When the etch step (*Si)GeHF2 + HF(g) → *SiH + GeHF3(g) (HF breaking the last Ge-Si back bond) on (111)-oriented silicon in which every top surface atom carries one H atom (1.15 nm² cell) is calculated with HSE06-D3(BJ)//r2SCAN+rVV10 with a ωB97M-V cluster correction (remark: r2SCAN+rVV10 missed its lab check on barriers), the intrinsic activation barrier (referenced to the adsorbed reactants) is 2.11 eV, the transition state energy ETS referenced to the free reactants is 1.78 eV and the reverse activation barrier with respect to the adsorbed final state is 2.02 eV.
We ran HSE06-D3(BJ)//r2SCAN+rVV10 on the reaction Si2H6(g) → SiH3* + SiH3* (dissociative adsorption; SiH3 goes to the Ge atom and SiH3 to the Si atom) at neighbouring atoms of two dimers in one row (bare Si and bare Ge) on otherwise hydrogen-terminated Si(001) 2x1 surface (2.36 nm² cell) (remark: r2SCAN+rVV10 missed its lab check on barriers) and found that its transition-state energy relative to the adsorbed state is 0.37 eV, its relative energy of the transition state (zero = separated reactants) is -0.29 eV, its reverse activation barrier Ea(rev) is 2.51 eV and its energetic span δE, max(Ej − Ei) with state j after state i is 0.37 eV.
When the reaction OH* + HCOOH → O2CH* + H2O on amorphous SiO2 surface with an OH density of 4.1 nm⁻² (1.45 nm² cell) is calculated with optB88-vdW//r2SCAN+rVV10 (remark: r2SCAN+rVV10 missed its lab check on barriers; a higher saddle may lie on the way; an unconfirmed saddle; one patch of a glass that a learned potential made; other bonds change too; the slab has a lower form), the ΔE‡ (from the adsorbed state) is 0.98 eV and the ΔETS (vs. separated reactants) is 0.04 eV.
We ran r2SCAN+rVV10 on the reaction Si-H* + BuSH → Si-SBu* + H2 (BuSH = butanethiol) on β-Si3N4(0001) surface terminated with 6.0 Si-H and 6.0 NH groups per nm² (1.50 nm² cell) (remark: this method missed its lab check on barriers) and found that its ΔE‡ (from the adsorbed state) is 2.02 eV and its ΔETS (vs. separated reactants) is 1.46 eV.
We ran ωB97M-V//r2SCAN+rVV10 on the reaction O-H* + hexyne → O-(hexyne·H)* (hexyne = 3-hexyne) on amorphous Al2O3 surface with an OH density of 7.2 nm⁻² (1.11 nm² cell) (remark: r2SCAN+rVV10 missed its lab check on barriers; a lower path may exist; includes a surface proton's move; one patch of a glass that a learned potential made; the slab has a lower form) and found that its ΔE‡ (from the adsorbed state) is 2.13 eV.